Computed values

freestanding (010)-oriented nonpolar Pbcn Hf$_{0.5}$Zr$_{0.5}$O$_{2}$ thin film with a thickness of 4 cation layers, indexed on a 4.9 × 5.7 × 5.2 Å cell, Hf and Zr in alternate planes, bare by r2SCAN+rVV10 (remark: not checked against measurements) -> effective coordination number in cation layer 1, counted from the surface with the higher vacuum level 4.7, effective coordination number in cation layer 2, counted from the surface with the higher vacuum level 5.7, effective coordination number in cation layer 3, counted from the surface with the higher vacuum level 5.7, effective coordination number in cation layer 4, counted from the surface with the higher vacuum level 4.8
ZrCp(NMe2)3 adsorbed on Si(100)-(2×1), with one NH2 and one H on each dimer, and every NH2 on the same side of the row, coverage 0.85 per nm², intact by rev-vdW-DF2//r2SCAN+rVV10 (remark: not checked against measurements) -> adsorption energy (negative if bound) -0.66 eV
non-crystalline Ga-Zn oxide of metal composition Ga:Zn = 5:1, O atom (bonded to 3 Ga; 2.34 Å from the defect) at an O vacancy (charge +2; the missing O was bonded to 3 Ga and 1 Zn; nearest metals Ga at 2.1 Å, Ga at 2.3 Å, Ga at 2.8 Å, Zn at 2.9 Å and Ga at 3.1 Å) by HSE06 on r2SCAN geometries (remark: such values missed their lab check; a learned potential made the glass; includes a lasting rearrangement of the glass) -> ¹⁷O NMR quadrupolar coupling parameter C_Q 5.98 MHz
amorphous InGaZnO$_{4}$, In atom (bonded to 5 O; to 6 O without the defect; 2.29 Å from the defect) at an O vacancy (charge +2; the missing O was bonded to 2 In and 2 Zn; nearest metals Zn at 2.2 Å, In at 2.3 Å, In at 2.4 Å, Zn at 2.5 Å and Zn at 3.4 Å) by HSE06 on r2SCAN geometries (remark: such values missed their lab check, which had only other elements; a learned potential made the glass) -> ¹¹⁵In quadrupolar coupling constant C_Q -226 MHz
the reaction AlH(Me-amd)* → AlH* + Me-amd* on Al/Rh-terminated RhAl(110), Me-amd: N,N'-dimethylacetamidinate by rev-vdW-DF2 (remark: a much lower path may exist; DFT didn't follow the whole path) -> length of the breaking Al-N bond in the transition state 2.32 Å, magnitude of the imaginary frequency at the transition state in the rigid-slab approximation 91 cm^-1, Bader charge on the adsorbate in the transition state (net) -0.14 e, zero-point vibrational energy correction to the forward reaction barrier 0.00 eV
gas-phase reaction TaMe5 + NH3 → TaMe4(NH2) + CH4 by CCSD(T)//PBE0-D3(BJ) (remark: not checked against measurements; the barrier from the reactants' complex may be much higher) -> ΔH‡ (298 K), one step, relative to separated reactants 33.2 kJ mol⁻¹
cation-codoped polar orthorhombic Hf$_{0.5}$Zr$_{0.5}$O$_{2}$ containing Y (12.5% of cation sites) and Ta (12.5% of cation sites), stress-free, one quasi-random Hf12Zr12Y4Ta4O64 cell, single domain, axis 1 the long one and 3 along the polarization as counted from fluorite by LDA (remark: not checked against measurements) -> second-order elastic constant C11 390 GPa, second-order elastic constant C22 391 GPa, second-order elastic constant C33 366 GPa, second-order elastic constant C23 133 GPa, second-order elastic constant C13 125 GPa, second-order elastic constant C12 162 GPa
substrate-free film of 6 cation layers cut parallel to (10-10) from a wurtzite-type AlN crystal (P63mc), 2×1 cell, with 4 H2O taken up on each face per 31 Å² cell by r2SCAN+rVV10 (remark: not checked against measurements; sensitive to the arrangement of H; the k-mesh can miss a band edge) -> EA (bulk band edge, mean of both faces) 2.12 eV
amorphous silicon oxycarbide with 9% C and no H (modelled as Si42C10O64), reaction Si-C + NH3 → Si-NH2 + H-C of one molecule with one Si-C bond, at one 1.96 Å bond picked for a low product, with the attacked Si bonded to 3 O and 1 C, and the leaving C to 4 Si at angles of 105°, 106° and 127° to the bond by PBE0-D3(BJ) on r2SCAN+rVV10 geometries (remark: not checked against measurements; the glass is a bond-switching model; other bonds change too) -> energy of the pre-reaction complex relative to the gas-phase molecule and the bare glass -0.60 eV
monoclinic HfO2 (P21/c), C on O's site next to F on O's site, in its lowest form at each charge by HSE06 (remark: not checked against measurements) -> change in defect formation energy at -1.5% volumetric strain under hydrostatic deformation, charge state -1, Fermi level at the VBM 153 meV, change in defect formation energy at +1.5% volumetric strain under hydrostatic deformation, charge state -1, Fermi level at the VBM -123 meV, change in defect formation energy at -2% biaxial strain in the (001) plane for charge state -1, with the Fermi level at the VBM 282 meV, change in defect formation energy at +2% biaxial strain in the (001) plane for charge state -1, with the Fermi level at the VBM -237 meV, change in defect formation energy at -1% strain under uniaxial stress along [100], charge state -1, Fermi level at the VBM 98 meV, change in defect formation energy at +1% strain under uniaxial stress along [100], charge state -1, Fermi level at the VBM -94 meV
amorphous Si$_{3}$N$_{4}$ with surface densities of 4.3 NH$_{2}$ and 4.3 NH per nm², reaction Ru(PhEt)(Et-chd) → Ru(PhEt)* + Et-chd (Ru(PhEt)(Et-chd) = (1-ethyl-1,4-cyclohexadiene)(ethylbenzene)ruthenium), 1.16 nm² cell by r2SCAN+rVV10 (remark: not checked against measurements; its edge-sharing tetrahedra may be unusually reactive; one patch of a glass that a learned potential made; the slab has a lower form) -> final-state energy with products adsorbed, relative to reactants at infinite separation 1.05 eV, reaction energy from the separated reactants to the separated products 1.61 eV, energy cost of desorbing the volatile by-product 0.56 eV
the gas-phase dissociative electron attachment e⁻ + CoCp(C2H4) → CoCp⁻ + C2H4 by ωB97M-V//ωB97X-D3(BJ) (remark: not checked against measurements; a structure keeps a stray imaginary mode) -> thermodynamic threshold energy at 0 K 1.04 eV
Mg/Si co-substituted wurtzite GaN with cation-site fractions of 16.7% Mg and 16.7% Si, (0001) film at 0% biaxial strain, one quasi-random Ga32Mg8Si8N48 cell, single domain by PBEsol (remark: not checked against measurements) -> e33 0.90 C/m², e31 -0.45 C/m², e15 -0.30 C/m², clamped-film piezoelectric coefficient e$_{31}$,f -0.70 C/m²
amorphous Al$_{2}$O$_{3}$ with 7.2 OH/nm², band of the symmetric Si-C stretch of CH3 bonded to Si (mixed with the motion of the slab's own bonds; rock of CH3 bonded to Si; one mode per cell) at the reacting site after the step O-H* + SiMe3(NMe2) → O-SiMe3* + HNMe2, 1.1 nm² cell by r2SCAN+rVV10 (remark: such values missed their lab check in r2SCAN+rVV10; one small patch, and a learned potential made the glass; the product may have lower forms) -> ω$_{harm}$ 653 cm^-1, harmonic wavenumber ν̃ of the deuterated analogue (D instead of H) 583 cm^-1
Ti (No. 194), Cr substituting for Ti at the I2 intrinsic stacking fault on (0001) by r2SCAN (remark: this method probably overstates the magnetism) -> d$_{min}$(Cr–X) at the site nearest the fault plane, X = any neighboring atom 2.881 Å, Cr nearest-neighbour distance far from the fault plane 2.846 Å, relaxation volume Ω$_{rel}$ in the bulk-like region distant from the fault -2.0 Å3
aqueous half-reaction [Ce(C3H3O4)(OH)(H2O)6]²⁺ + H2O + e⁻ ⇌ [Ce(C3H2O4)(H2O)8]⁺, ligand, in any protonation state: malonate by ωB97M-V/SMD//B3LYP-D4 with no outer waters and a literature proton hydration energy (remark: this method missed its lab check; the method's mean absolute error on like measurements is 0.49 V) -> standard electrode potential vs SHE 1.93 V
organosilicate glass (SiCOH) with one methyl group to each Si (modelled as Si22C22O33H66), reaction Si-CH3 + HCl → Si-Cl + CH4 of one molecule with one Si-CH3 bond, mean over 3 typical bonds by r2SCAN+rVV10 (remark: this method missed its lab check on reaction energies; the glass is a bond-switching model) -> ΔE$_{rxn}$ (vs. free molecule + empty glass, by-product removed to the gas phase, negative = favourable) -1.11 eV
gas-phase reaction VCl4 + NH3 → VCl3(NH2) + HCl by transition-state theory on r2SCAN-D4//PBE0-D3(BJ) (remark: not checked against measurements; the barrier from the reactants' complex may be much higher) -> log10 of the reaction frequency per molecule (s⁻¹) in 100 Pa of co-reactant at 200 °C -3.4, log10 of the reaction frequency per molecule (s⁻¹) in 100 Pa of co-reactant at 300 °C -2.2, log10 of the reaction frequency per molecule (s⁻¹) in 100 Pa of co-reactant at 400 °C -1.4
the reaction Ru(dmbd)(CO)3* + O* → Ru(CH3C(CH)C(CH2)CH3)(CO)3* + OH* on Ru(10-11), dmbd: 2,3-dimethylbutadiene by rev-vdW-DF2 (remark: this method puts whole depositions too far uphill) -> ΔE$_{rxn}$ (species adsorbed separately) 0.06 eV
hydroxylated (-111) surface of monoclinic ZrO$_{2}$, bearing 4.5 bridging OH groups per square nanometre, reaction O-H* + SiH2(NEt2)2 → O-SiH2(NEt2)* + HNEt2 (first ligand exchange), 1.33 nm² cell by r2SCAN+rVV10 -> Bader partial charge of the reacting hydrogen atom at the transition state 0.54 e, Bader partial charge of the reacting silicon atom at the transition state 3.09 e, Bader partial charge of the reacting nitrogen atom at the transition state -1.40 e
the reaction CH3CH2OH* → CH2CH2OH* + H* on Rh(111) by harmonic transition-state theory on r2SCAN+rVV10//rev-vdW-DF2 (remark: the same calculation in rev-vdW-DF2 missed its lab check on barriers; the slab's lower magnetic state isn't used) -> decadic logarithm of the forward rate coefficient in s⁻¹ at 200 °C 7.0, decadic logarithm of the forward rate coefficient in s⁻¹ at 300 °C 7.9, decadic logarithm of the forward rate coefficient in s⁻¹ at 400 °C 8.5, log10 k$_{b}$ (s⁻¹ per site, unit coverages) at 300 °C 6.7, base-10 logarithm of the reactive sticking coefficient at 300 °C -0.6
amorphous multicomponent oxide with In, Ga and Zn cations in a mole ratio of 4:2:3, O atom (bonded to 1 In, 1 Ga and 2 Zn; 3.68 Å from the defect) at an O vacancy holding one H (charge +1; as H on metal; the missing O was bonded to 3 In and 1 Zn; nearest metals In at 2.1 Å, In at 2.3 Å, Zn at 2.3 Å, In at 2.4 Å and Zn at 3.2 Å) by r2SCAN (remark: such values missed their lab check; a learned potential made the glass) -> ¹⁷O NMR quadrupolar coupling parameter C_Q -2.16 MHz, asymmetry parameter η of the electric field gradient tensor 0.78
gaseous SiCl2(NHtBu), name: (tert-butylamido)dichlorosilicon by ωB97X-D3(BJ) -> zero-point energy 3.893 eV
bare W(110), reaction HfCp(NMe2)3 → C11H22HfN3* + H* (by C-H scission; HfCp(NMe2)3 = (cyclopentadienyl)tris(dimethylamido)hafnium) at a full inhibitor layer of hexanethiol (bound by HexSH → C6H13S* + ½ H2; 6.1 per nm²), less one molecule per cell,, 1.48 nm² cell, gas at 10 Pa by transition-state theory on optB88-vdW//r2SCAN+rVV10 (remark: not checked against measurements; from a constrained structure, not a true saddle; the inhibitors move aside, over an unknown barrier; the reference layer relaxed to a lower form; with estimated vibrations) -> Arrhenius activation energy for reaction from the adsorbed state (250 °C) 6.05 eV, log k (base 10, k in s⁻¹) for the surface reaction from the adsorbed state at 250 °C -50.1, log10 of the reaction probability at 250 °C -60.3
amorphous multicomponent oxide with In, Ga and Zn cations in a mole ratio of 2:1:1, In atom (bonded to 6 O at 2.09 to 2.29 Å), defect-free, quenched sample 3 by HSE06 on r2SCAN geometries (remark: such values missed their lab check, which had only other elements; a learned potential made the glass) -> ¹¹⁵In quadrupolar coupling constant C_Q -100 MHz
Cu (No. 225), substitutional Ag on the Cu site at the (111) intrinsic stacking fault by PBEsol on r2SCAN geometries (remark: not checked against measurements) -> E$_{seg}$ at the site nearest the fault plane, negative for binding -0.015 eV
gaseous OsH2, name: osmium dihydride by ωB97M-V//ωB97X-D3(BJ) -> energy of the relaxed cation relative to the cation at the neutral geometry -0.10 eV, energy of the optimised anion relative to the vertically formed anion -0.60 eV
host O atom near the interface of a-HfO$_{2}$ on a-InGaZnO$_{4}$, 6.5 Å into the amorphous InGaZnO4 from interface 2, total charge +1, reaction: O-H → H on another O, sought towards the channel's middle by r2SCAN (remark: one path at one site in one model; only H's modes are counted; not checked against measurements) -> zero-point energy correction to the forward activation energy, with hydrogen -0.142 eV, ΔZPE of the forward barrier for D -0.100 eV, ΔE$_{ZPE}$,rev (H) -0.133 eV, ΔE$_{ZPE}$,rev (D) -0.094 eV, zero-point vibrational energy (ZPVE) correction to the energy of reaction, with H -0.008 eV, difference in zero-point energy between products and reactants, with deuterium -0.006 eV
the gas-phase ion-pair formation e⁻ + NbCl4(NHMe) → NbCl4⁻ + NHMe⁺ (rearranged) + e⁻ by r2SCAN-D4//ωB97X-D3(BJ) (remark: not checked against measurements) -> thermodynamic threshold energy at 0 K 6.38 eV
gaseous HfCl2(OMe)2, name: dichlorodimethoxohafnium by binary-encounter-Bethe (BEB) theory on Hartree-Fock orbitals with an ωB97M-V threshold (remark: not checked against measurements; Hartree-Fock's electronic state may differ from DFT's) -> maximum total electron-impact ionization cross section 18.1 Å², energy of the electron-impact ionisation cross-section maximum 79 eV
Be/Sn co-substituted wurtzite AlN with cation-site fractions of 16.7% Be and 16.7% Sn, stress-free, one quasi-random Al32Be8Sn8N48 cell, single domain by r2SCAN+rVV10 (remark: not checked against measurements) -> e33 1.42 C/m², e31 -0.56 C/m², e15 -0.28 C/m², clamped-film piezoelectric coefficient e$_{31}$,f -0.99 C/m²
a Si dangling bond (backed by two Si and one O) near the interface of HfO2/SiO2 on Si(001), 0.5 Å into the Si from interface 4, the lower (001) face of Si against SiO2, total charge +1, reaction: Si-H + H on an anion → bare Si + H2 by r2SCAN + transition-state theory with a kT/h prefactor (remark: one path at one site in one model; the reactants have a lower arrangement; the same calculation in HSE06 missed its lab check) -> log10(k$_{f}$/s⁻¹) with zero-point energy correction at 125 °C 6.0, log10(k$_{f}$/s⁻¹) with zero-point energy correction at 400 °C 9.0